Computed values

Formula  Symmetry  Theory  Remark  Maximum local magnetic moment [μB]  Magnetisation μ_0M [T]  Energy of the lowest non-ferromagnetic order relative to the ferromagnetic state [meV per magnetic atom]
La7MnTa8O8N16  P1, triclinic  HSE  the magnetic order is undecided  3.29  0.09  0.0